First-principles data

| compound | symmetry | system | functional | remark | result |
|---|---|---|---|---|---|
| oxygen-vacancy–chlorine complex near the interface of an amorphous HfO<sub>2</sub> film on amorphous In<sub>2</sub>O<sub>3</sub> | - | 1.0 Å into the a-HfO<sub>2</sub> from interface 1 | hybrid DFT (HSE06) | one site in one model | net spin moment (charge state +3) 0.00 μB; length of the Cl atom's shortest bond, to In (charge state +3) 2.588 Å; intrinsic atomic orbital (IAO) charge of the Cl atom (charge state +3) -0.18 e |
| 180° domain wall on (010) in polar orthorhombic (Pca21) ZrO<sub>2</sub> | - | with the tetragonal pattern reversed and the polar layers shifted by half a cell | DFT (PBEsol) | not checked against measurements | change in polarization across the wall (with oxygen staying in its cation tetrahedron) 108.8 μC/cm² |
| vapor-phase AsH(SiH<sub>3</sub>) splitting into neutral AsH and SiH<sub>3</sub> fragments | - | - | CCSD(T)//ωB97X-D3(BJ) | not checked against measurements | bond dissociation energy at 0 K 2.51 eV |
| reaction Al(N(CH3)2)* + H* → Al* + HN(CH3)2* on Al-terminated γ-TiAl(110) | - | - | RPBE//rev-vdW-DF2 | - | activation barrier from the separately adsorbed reactants 1.56 eV |
| bare Cu(111) surface | - | reaction Ru(tmm)(CO)3 → Ru(tmm)(CO)2* + CO* (Ru(tmm)(CO)3 = tricarbonyl(trimethylenemethane)ruthenium) at a full inhibitor layer of trichloro(propyl)silane (bound by Si(nPr)Cl3 → SiC3H7Cl2* + Cl*; 2.0 per nm²), less one molecule per cell,, 1.48 nm² surface unit cell, gas-phase pressure of 10 Pa | transition-state theory on r2SCAN+rVV10 | not checked against measurements; a higher saddle may lie on the way; the inhibitors move aside, over an unknown barrier; the product can fall back, so it assumes a further step that takes 1 s; with estimated vibrations | log10 of the net rate per site in s⁻¹, ignoring competing reactions (150 °C) 2.0; log10 of the net rate per site in s⁻¹, ignoring competing reactions (250 °C) 0.4; log10 of the net rate per site in s⁻¹, ignoring competing reactions (350 °C) -1.8 |
| single oxygen vacancy near the interface between (100)-oriented orthorhombic Hf<sub>0.5</sub>Zr<sub>0.5</sub>O<sub>2</sub> and the amorphous Al<sub>2</sub>O<sub>3</sub> beneath it | - | z = 0.0 Å into a-Al<sub>2</sub>O<sub>3</sub> (z = 0 at interface 1), bonding neighbors: 2 Al, 1 Hf, 1 Zr | hybrid DFT (HSE06) | one site in one model | net spin moment (charge state -2) 0.00 μB; shortest distance across the vacancy, Al-Al (charge state -2) 2.89 Å |
| CH<sub>3</sub>/Ru(0001) with 1.3 EtCp nm⁻² preadsorbed | - | simulation cell of 1.59 nm² in the surface plane | rev-vdW-DF2 | - | net Bader charge on the adsorbate -0.32 e; work function change on adsorption -0.14 eV; highest harmonic wavenumber of the adsorbate 2766 cm-1 |
| alpha-aluminum(III) oxide | R-3c | H<sub>i</sub>-Cl<sub>O</sub> associate, charge +1, spin 1/2, about C1 symmetry, nucleus: O with 4 Al at 1.78 to 1.97 Å, 2.09 Å from the atom with the most spin | PBEsol on HSE06 geometries | this charge is never the stable one | isotropic ¹⁷O hyperfine coupling a -29.0 MHz; axial ¹⁷O hyperfine coupling b (A∥ = a + 2b) -9.46 MHz; quadrupole coupling eQVzz/h of ¹⁷O 1.85 MHz; net spin on the atom (in its Voronoi cell) 0.053 electrons |
| the aqueous cleavage of the Si-O bond of Si(OH)3-OPO(OH)2 (a cluster model of phosphosilicate glass) by HF with H3O⁺ | - | 3 further explicit waters, etchant at 1 mol/L, its parts already together, associative path | DLPNO-CCSD(T)/CBS//B3LYP-D4 plus ωB97M-V/SMD solvation | this method missed its lab check; the change with temperature is unreliable | log10 of the Eyring rate per bond in s⁻¹ (80 °C, 1 mol/L of preassociated etchant) 5.2 |
| wurtzite-type Al<sub>0.67</sub>Sc<sub>0.33</sub>N with boron substituted on 16.7% of the cation sites | - | (0001) film, in-plane biaxial strain +3%, a single quasi-random Al<sub>24</sub>Sc<sub>16</sub>B<sub>8</sub>N<sub>48</sub> configuration | DFT (PBEsol) | not checked against measurements | longitudinal sound speed along c at open circuit 7.85 km/s |
| reaction MoO2(acac)2(g) + 15/16 (CH3)3CNH2(g) → Mo(s) + 19/8 CH3CCC(CH3)O(g) + 15/16 CH3CN(g) + 29/8 H2O(g) | - | acac: acetylacetonate | ωB97M(2) with measured sublimation enthalpies | the same calculation in ωB97M-V missed its lab check | reaction enthalpy at 298 K 6.80 eV |
| substitutional silicon on an tantalum site in a-Ta<sub>36</sub>Si<sub>14</sub>N<sub>50</sub> | - | unweighted average over sites | PBEsol on r2SCAN geometries | not checked against measurements; a learned potential made the glass; only 1 site gave a value | substitution energy (against bulk Si and bulk Ta) 0.89 eV |
| clean MgO(100) | - | surface O atom (bonded to 5 Mg; 2.1 Å below the adsorbate-free surface's top heavy atom) beside reacted F2 (split into 2 × F (on Mg)), surface coverage 0.71 nm⁻² | r2SCAN on r2SCAN+rVV10 geometries | other products may be lower | Bader charge of O (ground state) -1.66 e; Bader charge of O (with the core hole, counting its charge) -0.93 e |
| cubic Al<sub>2</sub>Y | Fd-3m | Y<sub>i</sub>, non-split, open-site interstitial, lowest E<sub>f</sub> of those found | r2SCAN + dilute-defect thermodynamics with r2SCAN vibrations | not checked against measurements | log10 of the equilibrium concentration per lattice site at 400 °C (stoichiometric crystal) -43.3; log10 of the equilibrium concentration per lattice site at 400 °C (0.2 at.% excess Al) -49.8; log10 of the equilibrium concentration per lattice site at 400 °C (0.2 at.% excess Y) -36.2 |
| the gas-phase dissociative electron attachment e⁻ + SiFI3 → SiI3⁻ + F | - | - | CCSD(T)//ωB97X-D3(BJ) | not checked against measurements | thermochemical threshold energy at 0 K 2.91 eV |
| second TS in the Si-N bond-breaking reaction of the SiCN model cluster Si(NH<sub>2</sub>)<sub>3</sub>-NHCH<sub>3</sub> with HF<sub>2</sub>⁻(aq) | - | 3 further explicit waters, etchant at 1 mol/L, associative path; at this point: Si-N breaks | B3LYP-D4/C-PCM | - | Si-N distance (bond to the leaving group) 2.924 Å; magnitude of the imaginary frequency 42 cm-1 |
| EtSH adsorbed on Si0.5Ge0.5(100)-(2×1), with one H on each dimer atom | - | adsorbed without dissociation, 0.82/nm² | rev-vdW-DF2//r2SCAN+rVV10 | not checked against measurements; one random arrangement of the alloy | adsorption energy (negative if bound) -0.27 eV |
| protonolysis reaction SiHCl<sub>3</sub>(g) + HN(CH<sub>3</sub>)<sub>2</sub>(g) → SiHCl<sub>2</sub>N(CH<sub>3</sub>)<sub>2</sub>(g) + HCl(g) | - | - | ωB97X-D3(BJ) | - | activation entropy at 298 K and 1 bar (from separated reactants, singlet path) -170.4 J/(mol K); zero-point contribution to the activation enthalpy (from separated reactants, singlet path) -0.1 kJ/mol |
| NH<sub>2</sub> + O → NH + OH reaction with all species adsorbed on N/Ti-terminated TiN(100) | - | - | rev-vdW-DF2 | this method missed its lab check; the top lies below the separated reactants or products | activation barrier from the separately adsorbed reactants 0.63 eV |
| cubic Ag (metallic silver) | Fm-3m | freestanding 3.08 nm thick membrane with (111) surface orientation, made, 13-layer slab at 300 K, current in the [10-1] direction | RPBE on rescaled r2SCAN geometries | not checked against measurements | ballistic conductance per width (Fermi level shifted by -0.2 eV) 34.0 G₀/nm; ballistic conductance per width (Fermi level shifted by -0.1 eV) 34.3 G₀/nm; ballistic conductance per width (Fermi level shifted by +0.1 eV) 35.0 G₀/nm; ballistic conductance per width (Fermi level shifted by +0.2 eV) 35.3 G₀/nm |
| amorphous indium gallium zinc oxide with an atomic ratio of In:Ga:Zn = 5:1:3 | - | O atom (bonded to 1 In and 3 Zn at 2.01 to 2.14 Å), defect-free, melt-quenched sample 2 | HSE06 on r2SCAN geometries | such values missed their lab check; a learned potential made the glass | quadrupole coupling C_Q of ¹⁷O 2.71 MHz |
| amorphous indium gallium zinc oxide with an atomic ratio of In:Ga:Zn = 3:1:2 | - | In atom (neighbours O at 2.05, 2.06, 2.09, 2.21 and 2.31 Å; nearest metal Zn at 3.14 Å), defect-free, melt-quenched sample 5 | LAK ΔSCF on r2SCAN geometries | not checked against measurements; a learned potential made the glass | core-level In 3d binding-energy shift (relative to its element's mean in the defect-free film) -0.15 eV |
| alpha-quartz SiO2 | P3221 | Al on Si's site next to Mg on Si's site, charge -1, atom: Al with 4 O at 1.69 to 1.88 Å, part of the defect | PBEsol ΔSCF on r2SCAN geometries | such values missed their lab check, which had only other elements | core-level Al 2p binding-energy shift (relative to Al on Si's site at charge -1) 0.90 eV |
| [Fe(C<sub>3</sub>H<sub>5</sub>NO<sub>2</sub>S)(H<sub>2</sub>O)<sub>3</sub>]⁺(aq) | - | octahedral, sextet, ligand bound by 1 amine N, 1 carboxyl O and 1 thiol S; ligand, in any protonation state: L-cysteinate | B3LYP-D4/C-PCM with 12 explicit outer waters | a ligand is largely a radical, so the oxidation state is only formal | mean bond length from Fe to the ligand's carboxyl O 2.067 Å; mean bond length from Fe to the ligand's amine N 2.164 Å; mean bond length from Fe to the ligand's thiol S 2.367 Å; mean bond length from Fe to water 2.100 Å; number of hydrogen bonds donated to the outer waters 8; number of hydrogen bonds accepted from the outer waters 5 |
| the reaction 2 NiCp2(g) + SiH4(g) → Ni2Si(s) + 4 CpH(g) | - | - | ωB97M(2) with measured sublimation enthalpies and rev-vdW-DF2's formation energy of the solid | the same calculation in ωB97M-V missed its lab check | reaction enthalpy at 298 K -1.46 eV |
| cubic Co (cobalt metal) | Fm-3m | freestanding NW (wire axis ∥ [110], D = 0.46 nm), 4 atoms per unit cell | r2SCAN on rescaled PBEsol geometries | this method missed its lab check on elements' work functions | work function 4.13 eV |
| gas-phase SbO homolysis to Sb and O | - | - | PBE0-D3(BJ)//ωB97X-D3(BJ) | not checked against measurements | bond dissociation energy at 0 K 4.01 eV |
| gaseous InMe2(OiPr) | - | name: isopropoxodimethylindium | ωB97M-V without VV10//ωB97X-D3(BJ) | - | dipole moment 2.23 D |
| pair of bare Mo(110) and, as its reference, amorphous SiO<sub>2</sub> with 4.1 OH/nm² | - | initial uptake of tricarbonyl(trimethylenemethane)ruthenium after the inhibitor ethanol (100 Pa; a layer with a one-molecule gap in each cell wherever it stays), precursor gas at 10 Pa | transition-state theory on r2SCAN+rVV10 (no better than guessing on published processes) | this method missed its lab check on sticking probabilities; first steps on ideal surfaces, not a film's selectivity; one patch of a glass that a learned potential made; the limits are for a further step that takes 1 s or no time; the reference surface relaxed to a lower form; the slab has a lower form; this approach missed its lab check on selectivity; uptake on Mo(110) is rough | lower limit of log10 of the uptake rate on Mo(110) over that on SiO2 (250 °C) -2.7; lower limit of log10 of the uptake rate on Mo(110) over that on SiO2 (350 °C) -2.3; upper limit of log10 of the uptake rate on Mo(110) over that on SiO2 (250 °C) -1.2; upper limit of log10 of the uptake rate on Mo(110) over that on SiO2 (350 °C) 1.0 |
| gaseous Pt(CO)2 | - | name: dicarbonylplatinum | binary-encounter-Bethe (BEB) theory on Hartree-Fock orbitals with an ωB97M-V threshold | not checked against measurements; Hartree-Fock's electronic state may differ from DFT's | electron-impact ionization rate coefficient (Maxwellian electrons, kT = 2 eV) 4.1e-16 m³/s; electron-impact ionization rate coefficient (Maxwellian electrons, kT = 3 eV) 2.8e-15 m³/s; electron-impact ionization rate coefficient (Maxwellian electrons, kT = 5 eV) 1.6e-14 m³/s; electron-impact ionization rate coefficient (Maxwellian electrons, kT = 10 eV) 7.7e-14 m³/s |
| As-site-doped InAs (F-43m) with 5.6×10²⁰ C atoms per cm³ (3.12% of that sublattice) | - | periodically repeated neutral impurity, at the pure host's r2SCAN+rVV10 lattice constants, SOC not included | DFT (r2SCAN) | the same calculation in HSE06 missed its lab check | calculated change in the band gap (undoped host with as many holes in jellium) 0.010 eV; rise of the absorption edge (undoped host with as many holes in jellium) 0.405 eV; optical effective mass (undoped host with as many holes in jellium) 0.476 m_e; unscreened plasma energy (undoped host with as many holes in jellium) 1.27 eV |
| [NbOCl(OH)3(H2O)]⁻ = [NbOCl(OH)4]²⁻ + H⁺ (aqueous) | - | - | DLPNO-CCSD(T)/CBS//B3LYP-D4 plus ωB97M-V/SMD solvation with no outer waters and a literature proton hydration energy | the same calculation in ωB97M-V/SMD missed its lab check; the method's mean absolute error on like measurements is 4.4 log units | pKa at 25 °C 11.6 |